First-principles data

We ran PBEsol on interstitial N at the coincidence interface of Al-terminated θ-CuAl2(001) with Ti(0001) (area per solute 1.08 nm², surface cell ratio 3:15, relative rotation 15°, residual Ti strain 0.1% / -3.6%) (remark: the same calculation in r2SCAN missed its lab check; an idealized interface, with no sites tried inside the Ti; the partner has distorted; the interface was relaxed in a higher electronic state; the conductor would break within itself first) and found that its solute-induced change in the work of separation per solute atom in the Rice-Wang model, solute on the Ti side after fracture (negative = embrittling) is -0.23 eV.
We ran RPBE on substitutional Co on the Ir site at the Σ3 (112)[1-10] symmetric tilt grain boundary of CsCl-type IrAl (solute coverage of one atom per 0.88 nm²) (remark: not checked against measurements) and found that its Rice-Wang change in work of separation per solute atom, solute at its most stable site on either fracture surface (negative if embrittling) is 0.29 eV.
We ran PBEsol on Ti at the fcc Cu Σ13 (431)[-111] symmetric tilt boundary (solute coverage of one atom per 0.98 nm²) (remark: only its sign in r2SCAN was checked against measurements) and found that its effect of solute on work of separation, per solute atom, Rice-Wang (positive = cohesion-enhancing, negative = embrittling), without solute rearrangement to other surface sites is 0.79 eV.
When Ag substituting for Al at the Σ5 (210)[001] symmetric tilt grain boundary in L12 Al3Sc (one solute atom per 1.12 nm²) is calculated with RPBE (remark: not checked against measurements), the effect of solute on work of separation, per solute atom, Rice-Wang (positive = cohesion-enhancing, negative = embrittling), without solute rearrangement to other surface sites is 0.54 eV.
We ran r2SCAN on aluminum at the coincidence-lattice interface of iridium (111) with the titanium-terminated (111) face of TiN (1.02 nm² of interface per solute atom, surface cell ratio 16:13, relative rotation 13.9°, residual TiN strain 0.8% / 0.8%) (remark: this method missed its lab check; an idealized interface, with no sites tried inside the TiN; the conductor would break within itself first) and found that its solute-induced change in the work of separation per solute atom in the Rice-Wang model, solute on the Ir side after fracture (negative = embrittling) is -0.50 eV and its areal change in interface separation energy caused by the solute, solute left on the Ir surface is -0.08 J/m^2.
We ran RPBE on N segregated at the Σ5 (210)[001] symmetric tilt grain boundary in fcc Rh (solute coverage of one atom per 0.81 nm²) (remark: only its sign in r2SCAN was checked against measurements) and found that its Rice-Wang change in work of separation per solute atom, solute at its most stable site on either fracture surface (negative if embrittling) is -1.21 eV.
When Mg at the coincidence interface of Cu(111) with Ta-terminated trigonal Ta2N(0001) (one solute atom per 0.72 nm², matched at 13:9 surface cells, rotated by 13.9°, Ta2N strained by -1.2% and -1.2%) is calculated with PBEsol (remark: the same calculation in r2SCAN missed its lab check; an idealized interface, with no sites tried inside the Ta2N; the conductor would break within itself first), the solute-induced change in the work of separation per solute atom in the Rice-Wang model, solute on the Cu side after fracture (negative = embrittling) is -0.49 eV.
When interstitial H at the (131) twin boundary in C54 TiSi2 (1 solute atom per 0.73 nm², axes chosen with a < b < c) is calculated with PBEsol (remark: not checked against measurements), the Rice-Wang change in work of separation per solute atom, solute at its most stable site on either fracture surface (negative if embrittling) is -0.38 eV.